Simulation summary

Crystal & Symmetry & Case & Theory & Remark & Result \\
\hline
zincblende Si0.5Ge0.5 & - & Ni dopant on a Si site (NiSi), an ordered alloy, charge -2, spin 1, about C3v symmetry, nucleus: Ge with 1 Ni at 2.33 Å and 3 Si at 2.37 Å, 2.33 Å from the atom with the most spin & DFT-HSE06 & rough, as it's sensitive to the k-mesh; the isotropic part lacks core polarization & germanium-73 hyperfine tensor eigenvalue closest to zero 6.35 MHz; ⁷³Ge A-tensor principal component (second largest in magnitude) 6.35 MHz; largest-magnitude principal value of the ⁷³Ge hyperfine tensor 6.39 MHz \\
amorphous Al2O3 on an amorphous InGaZnO4 substrate & - & Al atom (bonded to 4 O at 1.77 to 1.96 Å and 1 F at 1.78 Å; bonded to the added F; 3.3 Å into the amorphous Al2O3 from the other interface) at an O vacancy with added 2 F (charge 0; 5.6 Å into the amorphous Al2O3 from the interface) in a stack & PBEsol ΔSCF on HSE06 geometries & atoms' shifts narrowly missed their lab check; one small model of the interface; the frozen core made Al's shifts 12% off in test molecules & Al 2p CLS vs. mean BE inside defect-free a-Al2O3 0.57 eV; ΔE_init(Al 2p) relative to the mean binding energy inside defect-free a-Al2O3 0.51 eV; final-state contribution to the Al 2p core-level shift relative to the mean line inside defect-free amorphous Al2O3 0.06 eV \\
amorphous In-Ga-Zn-O (In:Ga:Zn = 3:1:1) & - & nearest metal to an H on metal at an O vacancy holding two H (charge +2) & LAK ΔSCF on r2SCAN geometries & not checked against measurements; a learned potential made the glass; without the cell's charged background, about 0.2 eV higher per unit of positive charge & average In 3d binding energy shift for 4 sites occupied by In, with respect to the In average in the defect-free film 0.18 eV; minimum In 3d core-level binding-energy shift over 4 In sites (relative to the In mean in the defect-free film) -0.04 eV; maximum ΔEB(In 3d) over 4 In-occupied sites, referenced to the mean for In in the defect-free film 0.53 eV \\
reaction MoH2Cp2* → MoH2(cyclo[CCHCHCHCH])(Cp)* + H* on Mo(321) precovered with 10.8 H per nm² & - & 1.67 nm² cell & r2SCAN+rVV10//rev-vdW-DF2 & the same calculation in rev-vdW-DF2 missed its lab check on clean surfaces' barriers; an adsorbate's ring lies on the surface, and has nearly left its metal & Ea from the adsorbed reactant 0.40 eV \\
monoclinic gallium sesquioxide & - & N-Zn pair (NO–ZnGa), charge 0, on the O site with 3 Ga at 1.84 to 1.94 Å and the Ga site with 4 O at 1.84 to 1.87 Å, atom: Zn with 3 O at 1.90 to 1.97 Å and 1 N at 2.00 Å, part of the defect & r2SCAN ΔSCF & such values missed their lab check, which had only other elements & Zn 2p core-level shift with respect to Zn_Ga in the -1 charge state 0.52 eV; initial-state contribution to the Zn 2p core-level shift relative to substitutional Zn on the Ga site in charge state -1 1.10 eV; final-state contribution to the Zn 2p core-level shift relative to Zn on the Ga site in charge state -1 -0.58 eV \\
amorphous In-Ga-Zn oxide (In:Ga:Zn = 1:1:4) & - & O atom (bonded to 2 In and 2 Zn; 2.72 Å from the defect) at an O vacancy (charge +2; the missing O was bonded to 1 In and 2 Zn; nearest metals Zn at 1.9 Å, Zn at 2.2 Å, Zn at 2.6 Å, In at 3.0 Å and In at 3.4 Å) & LAK on r2SCAN geometries & such values missed their lab check; a learned potential made the glass & ¹⁷O quadrupolar coupling constant C_Q 2.73 MHz \\
NH2/H-terminated GaN(10-10) (one NH2 on each surface Ga, one H on each surface N) & - & band of the N-H stretch of weakly hydrogen-bonded NH bonded to three Ga (one mode per cell) at the reacting site after the step N-H* + HfCl4 → N-HfCl3* + HCl, 1.0 nm² cell & rev-vdW-DF2 & the product may have lower forms & average length of the bonds undergoing the stretching vibration 1.035 angstrom \\
clean Cu(110) & - & ordered monolayer of the phosphonic acid C4H11O3P (R-PO(OH)2 → RPO3H* + ½ H2, R = butyl), 3.19 molecules per nm², 2 per cell & rev-vdW-DF2 & not checked against measurements & work function of the unfunctionalized surface 4.73 eV \\
HCOOH* → CHOH* + O* on Ru(0001) precovered with 1.3 hfac nm⁻² & - & 1.59 nm² cell, hfac: hexafluoroacetylacetonate & rev-vdW-DF2 & - & O-C bond length in the transition state (breaking bond) 1.83 angstrom; modulus of the imaginary harmonic frequency of the transition structure on a rigid slab 257 cm^-1; net adsorbate charge at the transition state from Bader analysis -0.51 e; ΔZPE‡ (forward) -0.06 eV \\
Ge(111) whose top-layer Ge atoms each carry one H & - & etch step (*Ge)3Ge(CH3) + HCl(g) → (*Ge)2GeCl(CH3) + *GeH (HCl breaking the Ge-Ge back bond), 1.25 nm² cell & RPBE//r2SCAN+rVV10 & not checked against measurements & initial-state adsorption energy E_ads (negative values indicate binding) 0.04 eV; energy of reaction, separated reactants to product 1.02 eV \\
gaseous Fe(cod) & - & name: (1,5-cyclooctadiene)iron & G0W0@ωB97X-D3(BJ)//ωB97X-D3(BJ) & not checked against measurements; spin-contaminated & binding energy of occupied level 7, counted from the highest, with levels of like energy grouped 8.9 eV; binding energy of occupied level 8, counted from the highest, with levels of like energy grouped 9.1 eV; binding energy of occupied level 9, counted from the highest, with levels of like energy grouped 9.2 eV; binding energy of occupied level 10, counted from the highest, with levels of like energy grouped 9.3 eV; binding energy of occupied level 11, counted from the highest, with levels of like energy grouped 9.9 eV; binding energy of occupied level 12, counted from the highest, with levels of like energy grouped 11.2 eV \\
monoclinic hafnium(IV) oxide & P2_1/c, no. 14 & Y-vacancy pair (YHf–VO), in its lowest form at each charge & DFT-HSE06 & its two charges lie on unlike sites or axes; not checked against measurements & (+/0) CTL above the VBM 3.89 eV; shift per unit pressure of the (+1/0) defect level measured from the valence band edge, ET − EV -5 meV/GPa; pressure coefficient of EC − ε(+1/0) 6 meV/GPa \\